Simulation summary

crystal; system; theory; remark; result
the aqueous cleavage of the Si-O bond of SiF3-OSn(OH)3 (a cluster model of a silicate of Sn) by OH⁻; 3 further explicit waters, etchant at 1 mol/L, associative path; r2SCAN-D4/SMD//B3LYP-D4; "this method missed its lab check; includes the metal's uptake of water; the metal may hold too few waters; forms with a further bridge, which can be much lower, were left out"; "Gibbs energy of the reactant complex relative to the separated reactants (25 °C) -110.9 kJ/mol; Gibbs energy of the first transition state relative to the separated reactants (Si-O forms and H transfer, 25 °C) -93.9 kJ/mol; Gibbs energy of the first intermediate relative to the separated reactants (adduct, 25 °C) -107.1 kJ/mol; Gibbs energy of the second transition state relative to the separated reactants (2 H transfers, 25 °C) -90.9 kJ/mol; Gibbs energy of the second intermediate relative to the separated reactants (adduct, 25 °C) -104.8 kJ/mol; Gibbs energy of the third transition state relative to the separated reactants (Si-O forms, 25 °C) -86.1 kJ/mol"
cleavage of the Si–Si bond in the Si cluster model SiH(SiH3)2-SiH3 by aqueous OH⁻; associative pathway, 4 additional explicit waters, etchant concentration 1 mol/L; r2SCAN-D4/SMD//B3LYP-D4; this method missed its lab check; "Gibbs energy of the reactant complex relative to the separated reactants (25 °C) 28.7 kJ/mol; Gibbs energy of the first transition state relative to the separated reactants (Si-O forms, 25 °C) 50.3 kJ/mol; Gibbs energy of the first intermediate relative to the separated reactants (adduct, 25 °C) 42.9 kJ/mol; Gibbs energy of the second transition state relative to the separated reactants (Si-Si breaks, 25 °C) 65.4 kJ/mol; Gibbs energy of the second intermediate relative to the separated reactants (with the bond broken and a new group on the center, 25 °C) 51.8 kJ/mol; Gibbs energy of the third transition state relative to the separated reactants (H transfer, 25 °C) 44.9 kJ/mol"
aqueous HF2⁻ etching of the Si–Si bond in Si(OH)3-SiH2PH2, a cluster model of P-doped Si; associative pathway, 3 additional explicit waters, etchant concentration 1 mol/L; r2SCAN-D4/SMD//B3LYP-D4; this method missed its lab check; "Gibbs energy of the reactant complex relative to the separated reactants (25 °C) 4.3 kJ/mol; Gibbs energy of the first transition state relative to the separated reactants (Si-F forms and H transfer, 25 °C) 41.2 kJ/mol; Gibbs energy of the first intermediate relative to the separated reactants (adduct, 25 °C) 27.6 kJ/mol; Gibbs energy of the second transition state relative to the separated reactants (Si-Si breaks, 25 °C) 51.2 kJ/mol; Gibbs energy of the second intermediate relative to the separated reactants (with the bond broken and a new group on the center, 25 °C) 17.9 kJ/mol; Gibbs energy of the product complex relative to the separated reactants (25 °C) -112.3 kJ/mol"
Si-H oxidation in SiH2(SiH3)-H by H2O2 with NH3 in water (Si cluster model); 3 extra explicit H2O, preassociated etchant at 1 mol/L, multistep oxidation; ωB97M-V/C-PCM//B3LYP-D4; this method missed its lab check; "Gibbs energy of the reactant complex relative to the separated reactants (25 °C) 36.7 kJ/mol; Gibbs energy of the first transition state relative to the separated reactants (Si-O forms, 25 °C) 67.8 kJ/mol; Gibbs energy of the intermediate relative to the separated reactants (adduct, 25 °C) 61.2 kJ/mol; Gibbs energy of the second transition state relative to the separated reactants (H-O forms, Si-H breaks and O-O breaks, 25 °C) 115.4 kJ/mol; Gibbs energy of the product complex relative to the separated reactants (25 °C) -385.7 kJ/mol"
the aqueous cleavage of the Si-Si bond of SiH2(OH)-SiH3 (a cluster model of silicon) by acid hydrolysis with H3O⁺; 3 further explicit waters, etchant at 1 mol/L, direct path with no adduct; PBE0-D3(BJ)/SMD//B3LYP-D4; "this method missed its lab check; probably too high, as the hydronium must stay beside the bond"; "Gibbs energy of the reactant complex relative to the separated reactants (25 °C) 25.1 kJ/mol; Gibbs energy of the transition state relative to the separated reactants (Si-O forms, Si-Si breaks and 3 H transfers, 25 °C) 150.7 kJ/mol; Gibbs energy of the product complex relative to the separated reactants (25 °C) -51.5 kJ/mol"
acid hydrolysis of the Si–O bond in the SiO2 cluster model Si(OH)F2-OSiH3 by aqueous H3O⁺; associative pathway, 2 additional explicit waters, etchant concentration 1 mol/L; LC-ωPBE-D3(BJ)/SMD//B3LYP-D4; "this method missed its lab check; probably too high, as the hydronium must stay beside the bond"; "Gibbs energy of the reactant complex relative to the separated reactants (25 °C) 29.2 kJ/mol; Gibbs energy of the first transition state relative to the separated reactants (Si-O forms, 25 °C) 60.9 kJ/mol; Gibbs energy of the first intermediate relative to the separated reactants (adduct, 25 °C) 52.8 kJ/mol; Gibbs energy of the second transition state relative to the separated reactants (H transfer, 25 °C) 75.2 kJ/mol; Gibbs energy of the second intermediate relative to the separated reactants (adduct, 25 °C) 69.4 kJ/mol; Gibbs energy of the third transition state relative to the separated reactants (H transfer, 25 °C) 72.9 kJ/mol"
aqueous cleavage of the Si-O bond of Si(OH)3-OH by water (helped by F⁻); associative pathway, 3 additional explicit waters, etchant concentration 1 mol/L; r2SCAN-D4/SMD//B3LYP-D4; this method missed its lab check; "Gibbs energy of the reactant complex relative to the separated reactants (25 °C) -3.2 kJ/mol; Gibbs energy of the first transition state relative to the separated reactants (Si-O forms and 2 H transfers, 25 °C) 68.5 kJ/mol; Gibbs energy of the first intermediate relative to the separated reactants (adduct, 25 °C) 51.5 kJ/mol; Gibbs energy of the second transition state relative to the separated reactants (2 H transfers, 25 °C) 60.1 kJ/mol; Gibbs energy of the second intermediate relative to the separated reactants (adduct, 25 °C) 51.6 kJ/mol; Gibbs energy of the third transition state relative to the separated reactants (Si-O breaks, 25 °C) 57.6 kJ/mol"
aqueous GeH(OH)2-SiH3 + NH2O⁻ reaction (Ge–Si cleavage, SiGe cluster model); associative pathway, 3 additional explicit waters, etchant concentration 1 mol/L; PBE0-D3(BJ)/SMD//B3LYP-D4; this method missed its lab check; "Gibbs energy of the reactant complex relative to the separated reactants (25 °C) -4.6 kJ/mol; Gibbs energy of the first transition state relative to the separated reactants (Ge-O forms and H transfer, 25 °C) 18.6 kJ/mol; Gibbs energy of the first intermediate relative to the separated reactants (adduct, 25 °C) 12.9 kJ/mol; Gibbs energy of the second transition state relative to the separated reactants (Ge-Si breaks, 25 °C) 87.2 kJ/mol; Gibbs energy of the second intermediate relative to the separated reactants (with the bond broken and a new group on the center, 25 °C) 66.3 kJ/mol; Gibbs energy of the third transition state relative to the separated reactants (H transfer, 25 °C) 76.1 kJ/mol"
wet-etch step in which aqueous OH⁻ with N(CH3)4⁺ cleaves the Ge-Ge bond of GeH2(OH)-GeH3 (cluster model of Ge); 3 additional explicit water molecules, 1 M preassociated etchant, associative pathway; PBE0-D3(BJ)/SMD//B3LYP-D4; this method missed its lab check; "Gibbs energy of the reactant complex relative to the separated reactants (25 °C) 2.1 kJ/mol; Gibbs energy of the first transition state relative to the separated reactants (Ge-O forms and H transfer, 25 °C) 34.8 kJ/mol; Gibbs energy of the first intermediate relative to the separated reactants (adduct, 25 °C) 24.7 kJ/mol; Gibbs energy of the second transition state relative to the separated reactants (Ge-Ge breaks, 25 °C) 63.2 kJ/mol; Gibbs energy of the second intermediate relative to the separated reactants (with the bond broken and a new group on the center, 25 °C) 49.7 kJ/mol; Gibbs energy of the third transition state relative to the separated reactants (H transfer, 25 °C) 66.9 kJ/mol"
F⁻-promoted Si–O bond hydrolysis of the SiO2 cluster model SiF3-OSi(OH)3 in water; associative pathway, 3 additional explicit waters, etchant concentration 1 mol/L; r2SCAN-D4/SMD//B3LYP-D4; this method missed its lab check; "Gibbs energy of the reactant complex relative to the separated reactants (25 °C) -6.3 kJ/mol; Gibbs energy of the first intermediate relative to the separated reactants (adduct, 25 °C) -35.2 kJ/mol; Gibbs energy of the second transition state relative to the separated reactants (Si-O forms, 25 °C) -0.1 kJ/mol; Gibbs energy of the second intermediate relative to the separated reactants (adduct, 25 °C) -13.3 kJ/mol; Gibbs energy of the third transition state relative to the separated reactants (H transfer, 25 °C) 0.2 kJ/mol; Gibbs energy of the third intermediate relative to the separated reactants (adduct, 25 °C) 3.3 kJ/mol"
the aqueous cleavage of the Ti-O bond of Ti(OSiH3)2(OH)-OSiH3 (a cluster model of a silicate of Ti) by acid hydrolysis with H3O⁺; 3 further explicit waters, etchant at 1 mol/L, hydrolysis; LC-ωPBE-D3(BJ)/SMD//B3LYP-D4; "this method missed its lab check; includes the metal's uptake of water; the metal may hold too few waters; forms with a further bridge, which can be much lower, were left out"; "Gibbs energy of the reactant complex relative to the separated reactants (25 °C) 2.4 kJ/mol; Gibbs energy of the transition state relative to the separated reactants (Ti-O breaks, 25 °C) 53.9 kJ/mol; Gibbs energy of the product complex relative to the separated reactants (25 °C) 33.4 kJ/mol"
the aqueous cleavage of the Si-O bond of Si(OH)3-OB(OH)3⁻ (a cluster model of borosilicate glass) by F⁻ with NH4⁺; 3 further explicit waters, etchant at 1 mol/L, its parts already together, associative path; r2SCAN-D4/SMD//B3LYP-D4; this method missed its lab check; "Gibbs energy of the reactant complex relative to the separated reactants (25 °C) -6.8 kJ/mol; Gibbs energy of the first transition state relative to the separated reactants (Si-F forms, 25 °C) 38.7 kJ/mol; Gibbs energy of the first intermediate relative to the separated reactants (adduct, 25 °C) 30.0 kJ/mol; Gibbs energy of the second intermediate relative to the separated reactants (adduct, 25 °C) 32.1 kJ/mol; Gibbs energy of the third transition state relative to the separated reactants (Si-O breaks, 25 °C) 39.7 kJ/mol; Gibbs energy of the product complex relative to the separated reactants (25 °C) 18.4 kJ/mol"
aqueous-phase scission of the aluminum–nitrogen bond in Al(OH)2(H2O)-NH2 (a molecular model for AlN) by H3PO4; extra explicit waters: 3, etchant: 1 M, path: new group binds to the metal first; r2SCAN-D4/SMD//B3LYP-D4; "this method missed its lab check; includes the metal's uptake of water; the metal may hold too few waters"; "Gibbs energy of the reactant complex relative to the separated reactants (25 °C) -26.9 kJ/mol; Gibbs energy of the first transition state relative to the separated reactants (Al-O forms, 25 °C) 3.9 kJ/mol; Gibbs energy of the intermediate relative to the separated reactants (with the bond whole and a new group other than water on the metal, 25 °C) -49.7 kJ/mol; Gibbs energy of the second transition state relative to the separated reactants (Al-N breaks and H transfer, 25 °C) -8.4 kJ/mol; Gibbs energy of the product complex relative to the separated reactants (25 °C) -53.5 kJ/mol"
Si nitride Si-N bond cleavage by H2F3⁻ (Si(NHSiH3)2(NH2)-NH2 cluster, aqueous phase); associative pathway, 3 additional explicit waters, etchant concentration 1 mol/L; ωB97M-V/SMD//B3LYP-D4; this method missed its lab check; "Gibbs energy of the reactant complex relative to the separated reactants (25 °C) -0.9 kJ/mol; Gibbs energy of the first transition state relative to the separated reactants (Si-F forms, 25 °C) 9.8 kJ/mol; Gibbs energy of the intermediate relative to the separated reactants (adduct, 25 °C) -47.6 kJ/mol; Gibbs energy of the second transition state relative to the separated reactants (Si-N breaks, 25 °C) -25.2 kJ/mol; Gibbs energy of the product complex relative to the separated reactants (25 °C) -94.5 kJ/mol"
aqueous-phase Zr–N bond scission by F⁻ in the model cluster ZrF3-NH2 for the oxidised surface of zirconium nitride; extra explicit waters: 3, etchant: 1 M, path: new group binds to the metal first; r2SCAN-D4/SMD//B3LYP-D4; "this method missed its lab check; includes the metal's uptake of water; the metal may hold too few waters"; "Gibbs energy of the reactant complex relative to the separated reactants (25 °C) -132.5 kJ/mol; Gibbs energy of the first transition state relative to the separated reactants (Zr-F forms, 25 °C) -108.7 kJ/mol; Gibbs energy of the intermediate relative to the separated reactants (with the bond whole and a new group other than water on the metal, 25 °C) -170.3 kJ/mol; Gibbs energy of the second transition state relative to the separated reactants (Zr-N breaks, 25 °C) -126.0 kJ/mol; Gibbs energy of the product complex relative to the separated reactants (25 °C) -166.6 kJ/mol"
the aqueous cleavage of the Si-N bond of SiH(OH)2-NHSiH3 (a cluster model of silicon nitride) by water (helped by NH3); 3 further explicit waters, etchant at 1 mol/L, associative path; PBE0-D3(BJ)/SMD//B3LYP-D4; this method missed its lab check; "Gibbs energy of the reactant complex relative to the separated reactants (25 °C) 11.4 kJ/mol; Gibbs energy of the first transition state relative to the separated reactants (Si-O forms and H transfer, 25 °C) 48.6 kJ/mol; Gibbs energy of the first intermediate relative to the separated reactants (adduct, 25 °C) 41.2 kJ/mol; Gibbs energy of the second transition state relative to the separated reactants (H transfer, 25 °C) 50.2 kJ/mol; Gibbs energy of the second intermediate relative to the separated reactants (adduct, 25 °C) 24.9 kJ/mol; Gibbs energy of the product complex relative to the separated reactants (25 °C) -18.6 kJ/mol"